Computed values

cubic strontium fluoride [Fm-3m, no. 225]; HSE06 hybrid DFT; calculated band gap: 8.95 eV
tetragonal AuNiSn [P4/nmm, no. 129], constrained to the CuNiSn lattice; HSE06 hybrid DFT; calculated band gap: 0.00 eV
monoclinic Ca2VN3 [C2/c, no. 15]; HSEsol; calculated band gap: 1.33 eV
In2Al3N5 [R3m], at 10 GPa; MGGAC; calculated band gap: 1.67 eV
tetragonal AgCuAl2Te4 [I-4, no. 82], +3% (100) biaxial strain, out-of-plane dimension fixed; optB88-vdW; calculated band gap: 0.73 eV
tetragonal In2Al2AsP3 [P-4m2, no. 115]; DFT-LDA; calculated band gap: 1.30 eV
trigonal magnesium orthosilicate [P-3m1, no. 164]; LAK; calculated band gap: 5.76 eV [lab value: Mg2SiO4 (forsterite, Pnma): band gap 8.8 eV (298 K, approximate value)]
Ag4TiS4 [I-42m]; HSE06 hybrid DFT; calculated band gap: 2.18 eV
monoclinic In2AlGaP2Sb2 [Cm, no. 8]; DFT-LDA; calculated band gap: 0.37 eV
rhombohedral SrCaO2 [R-3m, no. 166]; LDA (VWN); calculated band gap: 3.24 eV
V6C3N [R3], on the lattice of Ta6C3N; HSE06 hybrid DFT; calculated band gap: 0.00 eV
In2Ga2AlP5 [Imm2]; DD-RSH-CAM; calculated band gap: 2.26 eV